DFT results

We ran GGA-PBEsol on Cd6SSeTe4 [Cm, No. 8] and found that its mean first-shell distance ⟨R⟩ for the Cd site is 2.774 angstrom.